DFT results

When Fe₂PtNi (1 0 0) (space group I-4m2) (3.7 Å film) is calculated with HSE, the theoretical band gap is 0.00 eV.

We ran HISS on Mg₂Cd₃STe₄ (space group R3m) and found that its theoretical band gap is 2.08 eV.